First-principles data

crystal & space group & case & functional & remark & result \\
\hline
calcium yttrium aluminum oxide (CaY2AlO) & No. 123 & - & DFT-HSE06 & - & calculated electronic band gap 0.0 eV \\
Au5Ag2In3 intermetallic & No. 15 & (001) facet, 5.2 Å thin film & DFT-HSE06 & - & calculated electronic band gap 0.0 eV \\
RuCoNi intermetallic & No. 12 & (100) facet, 15.7 Å thin film & DFT-PBEsol & - & WF 4.7 eV \\
Pt2Ni4Al5Ga & I4mm & close pair & MS-PBEl & doubtful: it includes the strain energy of another functional's geometry & E_int of the pair (< 0 for attraction) 0.235 eV \\